First-principles data

[r2SCAN0] CuGa3As2Se2 in P-4m2: calculated E_gap = 1.95 eV
[WC] Y2ZrO3 in I4/mmm, on the lattice of Y2ZrN3: calculated E_gap = 0.00 eV